DFT results

crystal  symmetry  method  result  measured
magnesium peroxide (MgO2)  Pa-3  DFT-r2SCAN  crystal density 3.31 g/cm3; crystal binding energy relative to isolated atoms 4.33 eV/atom  density 3.3 g/cm³, cohesive energy 303.6 kcal/mol, or 4.388 eV per atom (single crystal, atomization enthalpy at 298.15 K)
SbS2  C2/m  r2SCAN+rVV10  crystal density 4.30 g/cm3; energy relative to the most stable decomposition products 7 meV per atom; crystal binding energy relative to isolated atoms 3.24 eV/atom  -